First-principles data

r2SCAN gives S at the P position in tetragonal YFe2GeP (space group I4mm, tetragonal) (substituted fraction x = 1/5) an electronic DOS in a window of about ±0.4 eV centered on the Fermi energy of 0.560 states/eV per atom. r2SCAN gives Al at the Ga position (5-fold site) in monoclinic Sr3Mg3Ga8 (space group C2/m, monoclinic) (substituted fraction x = 1/16) an electronic DOS in a window of about ±0.4 eV centered on the Fermi energy of 0.285 states/eV per atom. HISS gives C at the O position (site 3 of 4) in tetragonal BaNb7O9 (space group P4/mmm, tetragonal) (C doping level: 5.56%) an electronic DOS in a window of about ±0.4 eV centered on the Fermi energy of 0.119 states/eV per atom. r2SCAN predicts that Sn at the Mg position (13-fold site) in hexagonal Mg2Ga (space group P-62m, hexagonal) (substituted fraction x = 1/18) (remark: doubtful) has an electronic DOS in a window of about ±0.4 eV centered on the Fermi energy of 0.309 states/eV per atom. HSE06 gives a neutral H interstitial in Pt5AgSi (space group P4/mmm) (28-atom cell) an electronic DOS in a window of about ±0.4 eV centered on the Fermi energy of 0.507 states/eV per atom. r²SCAN+SOC predicts that monoclinic TiRu6Si5 (space group C2/m, monoclinic) has an electronic DOS in a window of about ±0.4 eV centered on the Fermi energy of 0.159 states/eV per atom. PBEsol predicts that a neutral Cu vacancy in ScCu2Si2 (space group I4/mmm) (25-atom cell) has an electronic DOS in a window of about ±0.4 eV centered on the Fermi energy of 0.273 states/eV per atom. r2SCAN predicts that orthorhombic CaIrGa4 (space group Pmma, orthorhombic) has an electronic DOS in a window of about ±0.4 eV centered on the Fermi energy of 0.243 states/eV per atom. HSE06 gives tetragonal ordered Hf0.5Ti0.5Zr2Ga2 (space group P4/m, tetragonal) an electronic DOS in a window of about ±0.4 eV centered on the Fermi energy of 0.484 states/eV per atom, a spin polarization around the Fermi energy of -7.26 %, a Hill-averaged shear modulus G_H of 78.29 GPa, an E_Hill of 193.2 GPa, a highest Gamma-point phonon wavenumber of the calculated cell of 268.7 cm^-1 and a maximum site-projected spin moment of 1.483 Bohr magnetons. PBEsol gives a neutral Ir-on-Rh antisite in tetragonal FeIrRhPd (space group P4mm, tetragonal) (supercell of 32 atoms) an electronic DOS in a window of about ±0.4 eV centered on the Fermi energy of 1.156 states/eV per atom, a spin polarization around the Fermi energy of -0.99 %, a total spin moment m_s of the cell of 0.107 Bohr magnetons and a maximum site-projected spin moment of 2.589 Bohr magnetons. HSE06 gives Cd at the Zn position (site 1 of 4) in trigonal ordered Zr0.25Ti0.75Zn2 (space group P3m1, trigonal) (substituted fraction x = 1/24) an electronic DOS in a window of about ±0.4 eV centered on the Fermi energy of 0.350 states/eV per atom, a spin polarization around the Fermi energy of -7.91 %, a total spin moment m_s of the cell of 17.67 Bohr magnetons and a maximum site-projected spin moment of 1.556 Bohr magnetons. PBEsol gives Cd at the Zn position in rhombohedral SrNiCuZn (space group R3m, rhombohedral) (substituted fraction x = 1/8) an electronic DOS in a window of about ±0.4 eV centered on the Fermi energy of 0.505 states/eV per atom. LDA predicts that tetragonal Hf2VPtN (space group P4/mmm, tetragonal) has an electronic DOS in a window of about ±0.4 eV centered on the Fermi energy of 0.725 states/eV per atom. mBEEF gives a neutral Mn-on-P antisite (site 1 of 3) in tetragonal La2MnIr3P4 (space group P-4m2, tetragonal) (supercell of 30 atoms) an electronic DOS in a window of about ±0.4 eV centered on the Fermi energy of 0.469 states/eV per atom, a spin polarization around the Fermi energy of 5.78 %, a total spin moment m_s of the cell of 13.85 Bohr magnetons and a maximum site-projected spin moment of 3.673 Bohr magnetons. PBEsol gives Cl substituting for Se (site 2 of 2) in Y8GaSe4S3 (space group R-3m) (1 in 8) an electronic DOS in a window of about ±0.4 eV centered on the Fermi energy of 0.376 states/eV per atom. HSE12s gives Hf at the Nb position in tetragonal Nb4N5 (space group I4/m, tetragonal) (substituted fraction x = 1/16) an electronic DOS in a window of about ±0.4 eV centered on the Fermi energy of 0.155 states/eV per atom. PBEsol predicts that Pt substituting for Pd in PdNi4AlP (space group P4/mmm) (1 in 4) has an electronic DOS in a window of about ±0.4 eV centered on the Fermi energy of 0.304 states/eV per atom. LDA gives a neutral Ta-on-W antisite (site 2 of 3) in TaW3S2Se6 (space group P3m1) (36-atom cell) an electronic DOS in a window of about ±0.4 eV centered on the Fermi energy of 0.304 states/eV per atom. rVV10 gives Pb at the Ge position (site 1 of 2) in rhombohedral Ge3Te4 (space group R-3m, rhombohedral) (substituted fraction x = 1/12) an electronic DOS in a window of about ±0.4 eV centered on the Fermi energy of 0.642 states/eV per atom. v2-sregTM predicts that a neutral Cu-on-Sb antisite in orthorhombic AgCuSbS4 (space group Imma, orthorhombic) (supercell of 28 atoms) has an electronic DOS in a window of about ±0.4 eV centered on the Fermi energy of 0.484 states/eV per atom. r2SCAN gives Ag at the Pd position in hexagonal Nb2Mn3Pd (space group P63/mmc, hexagonal) (substituted fraction x = 1/6) (remark: doubtful: the average over energy may be far from the value at the Fermi level itself, and can even change the other way) an electronic DOS in a window of about ±0.4 eV centered on the Fermi energy of 0.875 states/eV per atom. HISS gives a neutral V-on-Ir antisite (site 1 of 2) in VCrIr6 (space group P-6m2) (24-atom cell) an electronic DOS in a window of about ±0.4 eV centered on the Fermi energy of 0.401 states/eV per atom. LDA predicts that a neutral O interstitial in MoAl2 (space group Cmcm) (36-atom cell) has an electronic DOS in a window of about ±0.4 eV centered on the Fermi energy of 0.336 states/eV per atom. PBEsol predicts that C at the B position in tetragonal BaIr2BP (space group I4mm, tetragonal) (substituted fraction x = 1/5) has an electronic DOS in a window of about ±0.4 eV centered on the Fermi energy of 0.280 states/eV per atom. HSE06 predicts that tetragonal TiPt8 (space group I4/mmm, tetragonal) has an electronic DOS in a window of about ±0.4 eV centered on the Fermi energy of 0.665 states/eV per atom. r2SCAN gives a neutral Sc-site vacancy (14-fold site) in rhombohedral Sc4Zn3Al (space group R-3m, rhombohedral) (supercell of 32 atoms) an electronic DOS in a window of about ±0.4 eV centered on the Fermi energy of 0.692 states/eV per atom. LDA predicts that a neutral Be-on-Nb antisite in tetragonal Be12Nb (space group I4/mmm, tetragonal) (supercell of 52 atoms) has an electronic DOS in a window of about ±0.4 eV centered on the Fermi energy of 0.174 states/eV per atom. r2SCAN predicts that Os at the Fe position (9-fold site) in tetragonal Fe3Al4 (space group I4/mmm, tetragonal) (substituted fraction x = 1/15) has an electronic DOS in a window of about ±0.4 eV centered on the Fermi energy of 0.548 states/eV per atom, a spin polarization around the Fermi energy of -27.65 %, a total spin moment m_s of the cell of 24.24 Bohr magnetons and a maximum site-projected spin moment of 2.318 Bohr magnetons. LDA predicts that Al substituting for B in CaYB2O6 (space group R-3) (1 in 8) has an electronic DOS in a window of about ±0.4 eV centered on the Fermi energy of 0.529 states/eV per atom. PBEsol predicts that a neutral Co-site vacancy in tetragonal CoPd5As (space group P4/mmm, tetragonal) (supercell of 28 atoms) has an electronic DOS in a window of about ±0.4 eV centered on the Fermi energy of 0.786 states/eV per atom, a spin polarization around the Fermi energy of -16.79 %, a total spin moment m_s of the cell of 3.089 Bohr magnetons and a maximum site-projected spin moment of 2.257 Bohr magnetons. r2SCAN gives monoclinic Ag2GaS3 (space group Cc, monoclinic) an electronic DOS in a window of about ±0.4 eV centered on the Fermi energy of 0.515 states/eV per atom. LDA predicts that triclinic Zr4Os (space group P-1, triclinic) has an electronic DOS in a window of about ±0.4 eV centered on the Fermi energy of 1.113 states/eV per atom.